{"formula": "trigonal MnSeF", "sg": "P3m1", "xc": "r2SCAN+rVV10", "volume [A^3/atom]": 17.5}
{"formula": "tetragonal TiPd14Sn", "sg": "P4/mmm", "case": "Mössbauer signal from 119Sn nuclei", "xc": "r2SCAN", "δIS (Sn, rel. to CaSnO3 or SnO2) [mm/s]": 1.38, "ΔEQ(Sn) [mm/s]": 0.17, "Sn-site Vzz [×10²¹ V/m²]": -2.04, "electric field gradient asymmetry η at the tin nucleus": 0.00}